tetragonal TiNi5Zn2 in I4/mmm; r²SCAN; real relative permittivity (n² − k²) at 633 nm -5.0; optical dielectric constant (imaginary part, 633 nm) 36
tetragonal AgAu4Zn3 in P4/mmm; r²SCAN; real relative permittivity (n² − k²) at 633 nm -15; optical dielectric constant (imaginary part, 633 nm) 7.9
orthorhombic Sc6Cu5Al in Cmmm; r²SCAN; real relative permittivity (n² − k²) at 633 nm -1.1; optical dielectric constant (imaginary part, 633 nm) 10
tetragonal MnPd5Ag2 in I4/mmm; r²SCAN; real relative permittivity (n² − k²) at 633 nm -8.4; optical dielectric constant (imaginary part, 633 nm) 20
YbAl2Si2O8 in P-3c1; r²SCAN; real relative permittivity (n² − k²) at 633 nm 2.9; optical dielectric constant (imaginary part, 633 nm) 0.05
cubic PuSn3 in Pm-3m; r²SCAN; real relative permittivity (n² − k²) at 633 nm -17; optical dielectric constant (imaginary part, 633 nm) 32
tetragonal MgIr4Zn8 in I4/mmm; r²SCAN; real relative permittivity (n² − k²) at 633 nm -4.6; optical dielectric constant (imaginary part, 633 nm) 6.7
LaCoIn2 in Cmcm; r²SCAN; real relative permittivity (n² − k²) at 633 nm 7.1; optical dielectric constant (imaginary part, 633 nm) 23
tetragonal Ca2Ir4Ga3Ge in P-4m2; r²SCAN; real relative permittivity (n² − k²) at 633 nm -2.3; optical dielectric constant (imaginary part, 633 nm) 24
tetragonal LaIrPdSn2 in P4/nmm; r²SCAN; real relative permittivity (n² − k²) at 633 nm -0.99; optical dielectric constant (imaginary part, 633 nm) 15
trigonal AgPt2Te3 in P-3m1; r²SCAN; real relative permittivity (n² − k²) at 633 nm 11; optical dielectric constant (imaginary part, 633 nm) 27
monoclinic Y2C2Te in C2/c; r²SCAN; real relative permittivity (n² − k²) at 633 nm 3.9; optical dielectric constant (imaginary part, 633 nm) 4.3
tetragonal Sr2Cu4GeSb3 in P-4m2; r²SCAN; real relative permittivity (n² − k²) at 633 nm 5.4; optical dielectric constant (imaginary part, 633 nm) 7.2
monoclinic IrPd2Pt3 in C2/m; r²SCAN; real relative permittivity (n² − k²) at 633 nm -26; optical dielectric constant (imaginary part, 633 nm) 23
FeCo2Zn in P4/mmm; r²SCAN; real relative permittivity (n² − k²) at 633 nm 11; optical dielectric constant (imaginary part, 633 nm) 33
tetragonal Ti2MoSi2 in P4/mbm; r²SCAN; real relative permittivity (n² − k²) at 633 nm 6.4; optical dielectric constant (imaginary part, 633 nm) 21
cubic SrAu2Bi in Fm-3m; r2SCAN+rVV10; real relative permittivity (n² − k²) at 633 nm -11; optical dielectric constant (imaginary part, 633 nm) 11
monoclinic Zn4Ga5Al2 in C2/m; r²SCAN; real relative permittivity (n² − k²) at 633 nm -39; optical dielectric constant (imaginary part, 633 nm) 34
hexagonal Sc4GeC2As in P-6m2; r²SCAN; real relative permittivity (n² − k²) at 633 nm 1.2; optical dielectric constant (imaginary part, 633 nm) 17
tetragonal SrMg2PtSn in I4mm; r²SCAN; real relative permittivity (n² − k²) at 633 nm -5.4; optical dielectric constant (imaginary part, 633 nm) 14
tetragonal Fe4Al2C in I4_1/amd; r²SCAN; real relative permittivity (n² − k²) at 633 nm 5.3; optical dielectric constant (imaginary part, 633 nm) 18
orthorhombic YNiAl in Pbcm; r²SCAN; real relative permittivity (n² − k²) at 633 nm -3.2; optical dielectric constant (imaginary part, 633 nm) 17
tetragonal Zr5Ru4Al in P4/mmm; r²SCAN; real relative permittivity (n² − k²) at 633 nm 5.5; optical dielectric constant (imaginary part, 633 nm) 26
monoclinic Sc3ZnO in C2/m; r²SCAN; real relative permittivity (n² − k²) at 633 nm -2.0; optical dielectric constant (imaginary part, 633 nm) 14
CePd2Al3 in P6/mmm; r²SCAN; real relative permittivity (n² − k²) at 633 nm -5.7; optical dielectric constant (imaginary part, 633 nm) 12
tetragonal CeIr2Si in I4_1/amd; r²SCAN; real relative permittivity (n² − k²) at 633 nm 8.6; optical dielectric constant (imaginary part, 633 nm) 26
orthorhombic BaAu3Al2 in Cmcm; r²SCAN; real relative permittivity (n² − k²) at 633 nm -2.3; optical dielectric constant (imaginary part, 633 nm) 16
rhombohedral HgCd4Po5 in R3m; r2SCAN+rVV10; real relative permittivity (n² − k²) at 633 nm 13; optical dielectric constant (imaginary part, 633 nm) 10
hexagonal SnGe in P6_3mc; r²SCAN; real relative permittivity (n² − k²) at 633 nm 21; optical dielectric constant (imaginary part, 633 nm) 11
BaCu2Ga in R-3m; r²SCAN; real relative permittivity (n² − k²) at 633 nm -7.8; optical dielectric constant (imaginary part, 633 nm) 13
Ca2RhCuSn4 in Amm2; r²SCAN; real relative permittivity (n² − k²) at 633 nm 1.3; optical dielectric constant (imaginary part, 633 nm) 16
HfNbSi2 in Pmc21; r²SCAN; real relative permittivity (n² − k²) at 633 nm -0.19; optical dielectric constant (imaginary part, 633 nm) 19